When a (100)-cut slab of BaNi$_2$Si (with a thickness of about 10 Å) is calculated with optB88-vdW, the calculated electronic band gap is 0.00 eV.
We ran HSE06 on the (001) Zr$_2$Si surface (I4/mmm) (7.6 Å slab) and found that its electronic DOS in a window of about ±0.2 eV centered on the Fermi energy is 0.934 states/eV per atom.
We ran PBEsol on a neutral Ti vacancy in anatase TiO2 (I41/amd) (30-atom cell, O-rich) and found that its ΔE$_f$ is 6.28 eV.
When substitutional Sn on the Pd site (SnPd) in TaPd$_2$ (Immm) (sublattice concentration 1/18) is calculated with r²SCAN, the electronic DOS in a window of about ±0.4 eV centered on the Fermi energy is 0.508 states/eV per atom.